Relaxed structures from a DFT study of interstitial O near the interface of amorphous HfO2 on amorphous InGa3Zn2O8

They can include metastable forms and reference structures, such as a clean host or a free molecule. Learned potentials proposed many of the starting structures, and made any amorphous part.

A periodic cell (Ga30Hf40In10O161Zn20, charge +1, net moment 1 μB), relaxed in r2SCAN:
261
Lattice="11 0 0 0 11 0 0 0 25.96" pbc="T T T"
O 8.333 1.748 0.003
Ga 0.899 4.868 0.126
O 6.277 8.386 0.058
O 0.738 1.446 0.507
Ga 1.79 9.38 0.579
O 4.379 -0.001 0.664
O 4.526 5.756 0.747
O 0.366 8.206 0.885
O 3.429 8.473 0.905
Zn 4.808 1.903 1.002
O 10.281 5.869 0.957
O 7.757 10.115 1.218
In 9.972 2.597 1.323
O 1.833 5.547 1.626
O 7.19 5.832 1.704
Zn 7.037 7.921 1.803
In 9.806 9.817 1.82
Zn 7.289 0.86 1.913
O 1.074 10.409 1.974
O 6.308 2.609 2.123
Zn 5.718 4.577 2.088
Ga 4.511 9.781 2.097
Ga 1.517 1.302 2.224
O 3.248 2.057 2.242
Ga 0.525 6.8 2.244
O 8.921 7.829 2.363
O 9.346 0.923 2.497
O 0.699 3.093 2.542
In 3.484 6.773 2.452
Ga 8.893 5.678 2.568
O 8.944 3.802 2.662
Zn 2.655 3.873 2.764
O 5.246 8.095 2.861
O 5.803 0.033 3.051
O 1.742 7.877 3.112
O 4.272 4.925 3.39
O 3.363 10.187 3.483
O 10.601 5.893 3.582
Zn 7.594 2.907 3.676
Ga 1.524 9.665 3.743
Zn 4.109 1.005 3.775
Ga 0.202 4.184 4.008
O 10.302 9.656 3.967
O 1.196 0.763 4.107
O 8.166 6.077 4.32
In 10.104 0.811 4.535
In 9.06 7.975 4.522
O 1.939 4.405 4.618
Ga 6.757 10.634 4.559
Ga 5.429 7.877 4.734
O 7.089 8.87 4.757
O 3.505 6.963 4.861
O 8.035 0.975 4.97
O 10.267 3.004 5.07
O 6.59 3.571 5.109
Ga 3.543 5.116 5.203
O 3.677 2.005 5.292
Ga 7.213 5.197 5.577
O 1.621 9.314 5.593
O 5.861 6.412 5.731
O 5.861 0.273 6.02
In 1.916 1.251 6.061
Zn 5.061 2.906 6.214
Ga 2.777 8.048 6.153
O 4.589 8.703 6.377
O 9.757 7.911 6.471
O 10.83 0.333 6.568
Zn 0.033 9.321 6.71
Ga 7.474 1.131 6.806
Ga 10.445 3.405 6.851
O 4.097 4.546 6.873
Ga 4.752 10.384 7.16
O 1.062 2.663 7.341
O 7.95 5.195 7.288
O 10.547 5.162 7.302
O 3.035 0.008 7.41
Zn 5.676 7.232 7.433
O 6.324 2.345 7.594
O 9.093 2.311 7.592
Ga 9.13 6.627 7.636
O 2.052 7.437 7.721
O 8.33 10.754 7.787
Ga 9.945 0.62 8.23
O 7.425 7.653 8.225
Zn 0.945 5.886 8.291
O 5.802 10.421 8.647
In 7.698 3.619 8.698
O 0.397 9.832 8.671
Ga 4.212 4.668 8.809
O 4.563 6.658 8.899
Ga 7.463 9.42 8.865
Ga 2.205 10.335 8.923
Zn 1.785 2.662 9.042
Zn 5.476 1.549 9.201
O 3.784 2.861 9.152
O 10.218 6.911 9.221
Ga 2.873 7.393 9.462
O 6.016 4.62 9.616
O 2.387 5.463 9.605
O 3.487 9.182 9.568
O 1.961 0.777 9.986
Ga 10.728 8.696 10.027
O 9.928 1.011 10.055
O 7.194 2.046 10.089
O 8.954 9.339 10.133
In 6.334 6.639 10.208
O 8.879 4.162 10.45
O 6.435 8.82 10.485
O 1.361 7.848 10.599
Ga 9.571 5.873 10.685
Ga 4.887 9.895 10.679
O 4.863 0.716 10.807
O 1.142 3.143 10.774
Ga 8.317 0.92 11.013
Zn 0.508 0.448 11.165
In 3.328 1.996 11.22
O 8.163 6.86 11.188
Ga 1.857 4.807 11.423
Zn 7.228 3.463 11.559
O 3.556 4.023 11.687
O 10.989 5.326 11.689
Ga 7.96 8.8 11.689
O 0.091 9.6 11.85
O 5.072 6.688 11.871
In 10.274 3.136 12.01
O 7.687 10.672 12.203
O 4.521 9.37 12.386
O 8.351 2.091 12.502
Ga 4.747 5.061 12.526
Ga 1.147 8.037 12.491
O 10.973 1.286 12.834
O 2.115 6.319 12.817
O 2.803 0.924 12.921
O 6.253 4.133 12.985
Zn 5.693 8.06 13.188
O 1.289 3.725 13.334
O 10.594 7.409 13.398
O 7.594 8.24 13.379
Zn 10.355 10.386 13.457
Zn 3.451 10.208 13.628
O 9.705 4.19 13.798
Hf 0.244 5.517 13.867
Hf 7.405 0.795 14.069
Hf 1.565 1.943 14.088
O 2.112 8.609 14.055
O 4.29 5.225 14.368
Zn 8.928 7.45 14.518
O 5.722 2.011 14.682
Hf 3.178 6.908 14.699
O 8.902 10.655 14.72
Hf 5.722 3.998 15.04
O 4.914 7.926 14.961
O 0.504 10.746 15.04
O 8.467 2.123 15.32
O 6.106 10.598 15.252
O 1.658 5.659 15.359
O 3.047 2.448 15.476
O 3.279 10.568 15.523
O 7.31 5.047 15.604
O 10.064 5.944 15.606
O 0.423 2.143 15.759
Hf 9.119 4.078 15.79
Hf 9.932 0.823 16.081
Hf 4.59 0.97 16.081
O 7.945 7.866 16.133
Hf 1.557 9.438 16.137
Hf 6.16 8.839 16.399
O 2.703 7.654 16.595
O 10.992 8.089 16.694
O 5.388 3.925 17.029
O 10.955 4.097 17.022
Hf 1.829 2.969 17.131
Hf 0.686 6.191 17.069
O 5.483 7.158 17.544
O 10.098 10.361 17.481
O 5.924 1.188 17.587
O 8.443 4.24 17.713
Hf 9.126 8.468 17.71
Hf 6.847 5.591 17.793
O 3.47 1.834 17.867
O 9.513 1.813 17.858
O 4.928 9.688 17.903
O 7.478 9.675 17.872
O 2.114 10.076 17.892
O 2.18 4.79 18.005
Hf 3.692 8.044 18.418
O 1.02 1.789 18.571
O 8.247 6.812 18.651
Hf 5.246 2.813 18.784
Hf 10.074 3.618 18.869
O 10.768 5.721 18.898
O 1.66 7.47 18.968
Hf 10.051 0.401 19.222
Hf 6.378 10.906 19.163
Hf 2.64 0.477 19.294
O 6.094 4.707 19.428
O 10.134 8.392 19.512
O 3.84 6.409 19.645
O 6.893 2.052 19.762
Hf 1.786 5.576 19.911
O 4.591 0.916 19.98
O 3.249 9.393 20.078
O 8.34 10.765 20.069
O 8.869 4.51 20.242
O 0.741 10.764 20.169
O 9.813 2.062 20.445
O 4.12 3.43 20.394
O 0.716 3.869 20.354
Hf 9.477 6.476 20.419
Hf 0.971 8.742 20.472
O 6.105 9.7 20.865
O 2.316 1.55 21.14
Hf 7.62 3.242 21.194
Hf 4.736 5.297 21.151
O 0.418 6.77 21.257
O 8.01 7.602 21.268
Hf 0.51 2.245 21.527
O 2.665 5.578 21.741
Hf 8.052 9.551 21.701
Hf 4.363 9.032 21.857
O 10.256 9.358 21.876
Hf 4.145 1.986 21.951
O 6.631 4.865 21.968
O 5.252 7.148 21.998
O 2.286 8.438 22.135
O 6.173 2.159 22.43
O 9.15 5.692 22.473
O 4.276 10.957 22.54
O 8.66 2.772 22.889
O 4.231 3.948 22.884
Hf 7.216 6.622 22.921
Hf 1.633 6.765 23.047
O 0.452 3.405 23.142
O 0.383 0.88 23.257
O 8.615 10.671 23.332
O 7.078 8.661 23.398
Hf 10.586 10.085 23.653
Hf 9.649 4.323 23.83
O 3.151 1.7 23.994
O 0.408 8.215 24.007
O 4.274 8.939 24.037
Hf 6.963 2.284 24.257
O 3.082 6.364 24.423
O 0.302 5.768 24.466
O 5.767 5.97 24.457
Hf 3.928 10.874 24.575
O 6.209 0.397 24.726
Hf 1.265 2.121 24.682
Hf 4.111 4.498 24.747
O 8.439 6.631 24.719
O 7.936 3.993 24.918
Hf 7.477 9.843 25.039
O 1.973 10.38 25.025
O 9.498 9.275 25.345
O 5.38 3.016 25.39
O 2.323 3.808 25.433
Hf 10.185 7.319 25.36
Hf 4.616 7.456 25.357
O 10.657 3.515 25.549
O 8.906 0.554 25.657
Zn 7.197 5.514 25.798

A periodic cell (Ga30Hf40In10O161Zn20, charge +2), relaxed in r2SCAN:
261
Lattice="11 0 0 0 11 0 0 0 25.96" pbc="T T T"
O 6.288 8.328 0.041
Ga 0.949 4.906 0.13
O 0.954 1.483 0.492
Ga 1.797 9.367 0.57
O 4.528 5.727 0.738
O 4.302 10.99 0.666
O 0.412 8.155 0.856
O 3.439 8.45 0.894
Zn 4.798 1.886 0.979
O 10.284 5.87 0.975
In 10.004 2.553 1.273
O 7.657 9.988 1.313
O 1.848 5.532 1.659
O 7.2 5.822 1.685
Zn 7.297 0.826 1.83
Zn 7.061 7.922 1.791
In 9.791 9.807 1.789
O 1.054 10.399 1.957
O 6.332 2.588 2.074
Zn 5.717 4.569 2.079
Ga 4.503 9.779 2.093
Ga 1.573 1.29 2.232
O 3.292 2.071 2.282
Ga 0.524 6.79 2.254
O 8.948 7.804 2.347
In 3.493 6.773 2.446
O 9.306 0.889 2.458
O 0.695 3.053 2.549
Ga 8.914 5.635 2.536
O 8.951 3.755 2.616
Zn 2.662 3.874 2.761
O 5.249 8.092 2.855
O 5.796 0.052 3.043
O 1.739 7.869 3.122
O 4.289 4.926 3.397
O 3.354 10.184 3.479
Zn 7.586 2.881 3.637
O 10.606 5.864 3.589
Ga 1.512 9.656 3.73
Zn 4.133 0.999 3.786
Ga 0.214 4.156 4
O 10.295 9.644 3.951
O 1.194 0.743 4.101
O 8.167 6.049 4.29
In 10.1 0.798 4.503
In 9.063 7.95 4.502
Ga 6.769 10.625 4.532
O 1.952 4.378 4.625
Ga 5.438 7.868 4.722
O 7.096 8.859 4.744
O 3.508 6.961 4.864
O 8.041 0.966 4.954
O 10.269 2.982 5.062
O 6.616 3.531 5.116
Ga 3.548 5.116 5.2
O 3.686 1.959 5.325
Ga 7.22 5.178 5.553
O 1.623 9.323 5.592
O 5.867 6.395 5.715
O 5.888 0.251 6.021
In 1.906 1.211 6.055
Ga 2.78 8.055 6.143
Zn 5.062 2.903 6.203
O 4.599 8.697 6.381
O 9.753 7.894 6.46
O 10.812 0.317 6.555
Zn 0.024 9.31 6.69
Ga 7.482 1.136 6.785
Ga 10.447 3.384 6.838
O 4.106 4.538 6.876
Ga 4.758 10.383 7.15
O 1.054 2.626 7.344
O 10.543 5.138 7.307
O 7.942 5.19 7.276
Zn 5.677 7.212 7.415
O 3.041 10.994 7.419
O 6.31 2.331 7.607
O 9.078 2.302 7.58
Ga 9.135 6.609 7.622
O 2.058 7.436 7.715
O 8.313 10.754 7.789
Ga 9.941 0.607 8.217
O 7.417 7.644 8.228
Zn 0.954 5.879 8.262
In 7.705 3.619 8.688
O 0.399 9.825 8.663
O 5.777 10.432 8.675
Ga 4.221 4.665 8.806
O 4.572 6.655 8.9
Ga 7.472 9.414 8.854
Ga 2.205 10.322 8.923
Zn 1.794 2.637 9.033
Zn 5.471 1.567 9.208
O 3.804 2.844 9.165
O 10.214 6.899 9.213
Ga 2.876 7.384 9.453
O 6.026 4.617 9.623
O 2.395 5.452 9.586
O 3.482 9.173 9.595
O 1.972 0.764 9.992
O 9.925 1.013 10.041
Ga 10.735 8.68 10.009
O 7.181 2.039 10.093
O 8.966 9.331 10.115
In 6.347 6.643 10.194
O 8.877 4.155 10.445
O 6.455 8.823 10.482
O 1.36 7.832 10.593
Ga 4.914 9.906 10.624
Ga 9.576 5.866 10.679
O 4.866 0.736 10.815
O 1.185 3.134 10.774
Ga 8.326 0.92 11.014
Zn 0.5 0.429 11.145
In 3.303 2.014 11.243
O 8.171 6.858 11.199
Ga 1.867 4.818 11.407
Zn 7.23 3.478 11.558
O 3.571 4.051 11.676
O 10.998 5.309 11.675
Ga 7.991 8.803 11.675
O 0.081 9.592 11.847
O 5.079 6.732 11.87
In 10.289 3.135 12.013
O 7.724 10.662 12.209
O 4.607 9.458 12.389
O 8.343 2.098 12.493
Ga 4.747 5.097 12.528
Ga 1.139 8.038 12.484
O 10.971 1.28 12.809
O 2.115 6.319 12.813
O 2.813 0.918 12.934
O 6.253 4.164 12.971
Zn 5.708 8.084 13.175
O 1.282 3.701 13.338
O 10.591 7.4 13.389
O 7.608 8.239 13.374
Zn 10.356 10.4 13.457
Zn 3.461 10.213 13.632
O 9.702 4.194 13.79
Hf 0.253 5.507 13.862
O 2.129 8.628 14.024
Hf 7.404 0.802 14.083
Hf 1.547 1.916 14.109
O 4.297 5.252 14.368
Zn 8.949 7.453 14.548
O 5.719 2.026 14.678
Hf 3.173 6.924 14.704
O 8.911 10.665 14.73
O 4.918 7.959 14.934
Hf 5.731 4.016 15.034
O 0.527 10.794 15.031
O 8.456 2.131 15.322
O 6.111 10.612 15.255
O 1.657 5.672 15.358
O 3.025 2.444 15.478
O 3.294 10.571 15.522
O 7.316 5.068 15.586
O 10.061 5.958 15.593
O 0.391 2.182 15.761
Hf 9.119 4.088 15.788
Hf 9.927 0.842 16.1
Hf 4.585 0.998 16.088
O 7.945 7.896 16.135
Hf 1.552 9.464 16.146
Hf 6.156 8.861 16.416
O 2.692 7.682 16.587
O 10.981 8.112 16.687
O 5.389 3.928 17.013
O 10.947 4.128 17.025
Hf 1.821 3 17.134
Hf 0.677 6.213 17.07
O 5.462 7.17 17.52
O 10.108 10.381 17.495
O 5.914 1.19 17.598
O 8.432 4.26 17.699
Hf 9.125 8.493 17.732
Hf 6.841 5.614 17.788
O 9.495 1.827 17.872
O 3.467 1.866 17.87
O 4.931 9.692 17.927
O 7.475 9.694 17.886
O 2.124 10.111 17.88
O 2.17 4.829 18.006
Hf 3.668 8.071 18.426
O 1.012 1.823 18.559
O 8.23 6.838 18.655
Hf 5.243 2.833 18.783
Hf 10.062 3.637 18.869
O 10.748 5.758 18.891
O 1.64 7.508 18.976
Hf 10.029 0.414 19.248
Hf 6.367 10.92 19.199
Hf 2.625 0.511 19.302
O 6.06 4.749 19.407
O 10.117 8.432 19.541
O 3.827 6.449 19.66
O 6.882 2.069 19.774
Hf 1.765 5.609 19.915
O 4.58 0.924 19.985
O 3.223 9.407 20.081
O 8.322 10.785 20.099
O 8.833 4.524 20.213
O 0.738 10.785 20.155
O 0.692 3.907 20.339
O 4.123 3.441 20.388
Hf 9.464 6.484 20.426
O 9.801 2.087 20.459
Hf 0.955 8.775 20.505
O 6.104 9.717 20.913
O 2.299 1.605 21.127
Hf 7.631 3.242 21.22
Hf 4.731 5.305 21.151
O 0.4 6.798 21.266
O 8.03 7.629 21.29
Hf 0.494 2.294 21.547
O 2.651 5.601 21.742
Hf 8.069 9.582 21.757
Hf 4.143 1.985 21.949
Hf 4.345 9.025 21.855
O 10.228 9.48 21.928
O 6.625 4.856 21.958
O 5.274 7.146 22.014
O 2.267 8.452 22.156
O 6.182 2.13 22.442
O 9.142 5.65 22.439
O 4.19 10.944 22.509
O 8.65 2.804 22.917
O 4.231 3.954 22.855
Hf 7.234 6.604 22.915
O 0.418 3.477 23.14
Hf 1.608 6.784 23.065
O 0.401 0.926 23.242
O 8.55 10.735 23.416
O 7.183 8.612 23.469
Hf 10.547 10.182 23.745
Hf 9.622 4.347 23.911
O 3.153 1.716 23.978
O 0.292 8.237 23.976
O 4.3 8.923 24.023
Hf 7.02 2.147 24.268
O 3.101 6.361 24.393
O 0.319 5.813 24.502
O 5.805 5.922 24.466
Hf 3.873 10.856 24.548
O 6.028 0.311 24.667
Hf 1.286 2.187 24.668
Hf 4.161 4.468 24.736
O 8.504 6.386 24.706
O 1.91 10.303 24.975
O 8.04 3.739 25.133
Hf 7.402 9.86 25.088
Hf 4.615 7.426 25.341
O 5.411 2.967 25.351
O 2.367 3.852 25.416
Hf 10.153 7.338 25.376
O 9.443 9.312 25.453
O 10.737 3.556 25.573
O 8.139 0.93 25.706
O 9.538 1.065 25.677
Zn 7.201 5.342 25.799

A periodic cell (Ga30Hf40In10O161Zn20, charge +2), relaxed in r2SCAN:
261
Lattice="11 0 0 0 11 0 0 0 25.96" pbc="T T T"
O 6.248 8.431 0.009
Ga 0.867 4.843 0.149
O 7.91 1.845 0.397
O 0.656 1.394 0.478
Ga 1.789 9.388 0.555
O 4.338 0.011 0.685
O 4.503 5.754 0.745
O 10.271 5.858 0.949
O 0.396 8.178 0.895
O 3.418 8.472 0.902
Zn 4.796 1.92 0.994
O 7.743 10.005 1.238
In 9.87 2.534 1.264
O 1.821 5.529 1.642
O 7.177 5.858 1.677
Zn 7.071 7.987 1.733
In 9.83 9.787 1.798
Zn 7.27 0.765 1.906
O 1.097 10.396 1.975
Zn 5.679 4.611 2.064
Ga 4.495 9.774 2.093
Ga 1.464 1.303 2.193
O 3.191 2.06 2.219
O 6.124 2.673 2.277
Ga 0.519 6.787 2.258
In 3.47 6.781 2.446
O 8.939 7.792 2.357
O 9.367 0.845 2.479
O 0.635 3.076 2.485
O 8.902 3.78 2.647
Ga 8.876 5.663 2.551
Zn 2.631 3.875 2.737
O 5.244 8.09 2.85
O 5.819 0.035 3.046
O 1.734 7.86 3.145
O 4.237 4.941 3.401
O 3.384 10.187 3.508
O 10.584 5.864 3.577
Zn 4.108 1.045 3.717
Zn 7.522 2.918 3.656
Ga 1.539 9.661 3.74
Ga 0.171 4.143 3.966
O 10.315 9.62 3.971
O 1.184 0.759 4.097
O 8.152 6.058 4.315
In 10.093 0.782 4.511
In 9.054 7.956 4.511
O 1.911 4.351 4.612
Ga 6.752 10.62 4.567
Ga 5.429 7.856 4.716
O 7.083 8.856 4.766
O 3.496 6.959 4.887
O 8.033 0.954 4.965
O 10.258 2.974 5.058
O 6.655 3.518 5.218
Ga 3.497 5.109 5.197
O 3.691 1.973 5.294
Ga 7.218 5.193 5.59
O 1.637 9.344 5.607
O 5.854 6.395 5.731
O 5.874 0.272 6.039
In 1.909 1.228 6.035
Zn 5.047 2.908 6.209
Ga 2.78 8.062 6.157
O 4.596 8.706 6.393
O 9.749 7.901 6.471
O 10.805 0.32 6.565
Zn 0.023 9.316 6.683
Ga 7.474 1.162 6.786
Ga 10.446 3.389 6.827
O 4.064 4.53 6.876
Ga 4.747 10.393 7.158
O 1.054 2.63 7.338
O 10.541 5.139 7.309
O 7.94 5.21 7.311
O 3.038 0.025 7.424
Zn 5.67 7.237 7.419
O 6.287 2.335 7.633
O 9.069 2.315 7.58
Ga 9.138 6.62 7.636
O 2.051 7.435 7.724
O 8.294 10.773 7.802
Ga 9.928 0.617 8.214
O 7.411 7.658 8.234
Zn 0.96 5.869 8.257
In 7.7 3.626 8.696
O 0.4 9.815 8.667
O 5.762 10.44 8.692
Ga 4.211 4.666 8.804
O 4.568 6.658 8.902
Ga 7.468 9.423 8.859
Ga 2.199 10.325 8.913
Zn 1.791 2.626 9.027
Zn 5.466 1.57 9.225
O 3.802 2.838 9.174
O 10.214 6.894 9.226
Ga 2.872 7.385 9.456
O 6.015 4.616 9.626
O 2.397 5.445 9.586
O 3.474 9.177 9.592
O 1.966 0.76 9.993
O 9.923 1.013 10.039
Ga 10.737 8.67 10.009
O 7.176 2.036 10.101
O 8.966 9.33 10.118
In 6.343 6.642 10.191
O 8.874 4.149 10.455
O 6.451 8.821 10.487
O 1.362 7.818 10.601
Ga 4.91 9.907 10.617
Ga 9.575 5.859 10.689
O 4.862 0.74 10.827
O 1.193 3.129 10.773
Ga 8.327 0.911 11.014
Zn 0.493 0.407 11.139
O 8.168 6.853 11.202
In 3.287 2.011 11.25
Ga 1.872 4.815 11.405
Zn 7.237 3.474 11.566
O 3.574 4.045 11.684
O 10.997 5.293 11.682
Ga 7.992 8.797 11.675
O 5.081 6.723 11.876
O 0.076 9.572 11.851
In 10.294 3.125 12.018
O 7.715 10.656 12.206
O 4.605 9.453 12.384
O 8.345 2.089 12.493
Ga 4.754 5.086 12.537
Ga 1.136 8.017 12.49
O 10.966 1.262 12.799
O 2.116 6.299 12.818
O 2.806 0.894 12.929
O 6.264 4.16 12.979
Zn 5.711 8.079 13.169
O 1.281 3.675 13.339
O 10.588 7.372 13.397
O 7.612 8.234 13.377
Zn 10.359 10.386 13.456
Zn 3.453 10.195 13.633
O 9.705 4.173 13.805
Hf 0.26 5.48 13.873
O 2.126 8.609 14.026
Hf 7.4 0.789 14.08
Hf 1.538 1.885 14.112
O 4.311 5.236 14.38
Zn 8.951 7.42 14.545
O 5.713 2.014 14.683
Hf 3.179 6.906 14.706
O 8.913 10.649 14.719
O 4.926 7.942 14.927
Hf 5.753 4.003 15.044
O 0.548 10.801 15.023
O 6.113 10.595 15.239
O 8.445 2.112 15.321
O 1.668 5.648 15.364
O 3.01 2.4 15.485
O 3.294 10.543 15.523
O 7.344 5.041 15.602
O 10.076 5.924 15.608
O 0.36 2.199 15.743
Hf 9.145 4.048 15.814
Hf 9.93 0.827 16.087
Hf 4.591 0.969 16.094
O 7.953 7.857 16.131
Hf 1.548 9.447 16.154
Hf 6.166 8.848 16.404
O 2.704 7.671 16.581
O 10.993 8.081 16.678
O 5.398 3.936 17.022
Hf 1.824 2.97 17.136
O 10.964 4.108 17.055
Hf 0.694 6.186 17.082
O 5.478 7.171 17.53
O 10.153 10.354 17.465
O 5.945 1.198 17.578
O 8.445 4.244 17.727
Hf 9.139 8.47 17.721
Hf 6.861 5.605 17.79
O 9.515 1.814 17.852
O 3.491 1.851 17.872
O 4.939 9.708 17.883
O 7.499 9.686 17.854
O 2.151 10.055 17.893
O 2.194 4.797 18.003
Hf 3.686 8.073 18.416
O 1.039 1.752 18.536
O 8.252 6.822 18.656
Hf 5.264 2.821 18.784
Hf 10.068 3.622 18.898
O 10.768 5.732 18.909
O 1.667 7.474 18.968
Hf 10.089 0.4 19.216
Hf 6.411 10.929 19.176
Hf 2.679 0.475 19.303
O 6.1 4.732 19.421
O 10.142 8.402 19.516
O 3.851 6.423 19.643
O 6.913 2.065 19.765
Hf 1.789 5.575 19.912
O 4.628 0.916 19.97
O 3.272 9.396 20.079
O 8.372 10.771 20.061
O 0.778 10.766 20.168
O 0.743 3.862 20.332
O 8.884 4.515 20.28
O 9.871 2.053 20.422
O 4.17 3.43 20.412
Hf 9.481 6.483 20.446
Hf 0.975 8.748 20.498
O 6.13 9.715 20.859
O 2.36 1.564 21.117
Hf 7.595 3.256 21.23
Hf 4.758 5.308 21.165
O 0.428 6.754 21.263
O 8.022 7.617 21.28
Hf 0.553 2.231 21.525
O 2.692 5.59 21.732
Hf 8.085 9.562 21.708
Hf 4.384 9.039 21.863
O 10.305 9.361 21.882
Hf 4.187 1.995 21.98
O 6.642 4.896 21.974
O 5.266 7.16 22.005
O 2.292 8.426 22.131
O 6.204 2.168 22.478
O 9.154 5.739 22.52
O 4.273 10.961 22.526
O 8.722 2.766 22.836
O 4.235 3.967 22.889
Hf 7.219 6.66 22.955
O 0.521 3.413 23.128
Hf 1.635 6.761 23.069
O 0.416 0.894 23.227
O 8.673 10.647 23.345
O 7.07 8.716 23.387
Hf 10.648 10.099 23.675
Hf 9.705 4.297 23.785
O 3.171 1.707 24
O 0.409 8.204 24.012
O 4.233 8.928 24.023
Hf 7.083 2.224 24.324
O 3.08 6.347 24.42
O 0.288 5.771 24.484
O 5.769 5.97 24.467
Hf 3.956 10.874 24.567
O 6.097 0.337 24.688
Hf 1.275 2.107 24.688
O 7.979 4.028 24.841
Hf 4.124 4.472 24.78
O 8.392 6.779 24.77
Hf 7.503 9.915 25.034
O 1.936 10.389 24.998
O 8.547 1.024 25.292
Hf 4.609 7.457 25.349
O 5.405 3.02 25.412
Hf 10.181 7.344 25.378
O 9.586 9.398 25.422
O 10.637 3.487 25.532
O 2.313 3.795 25.458
Zn 7.23 5.502 25.779
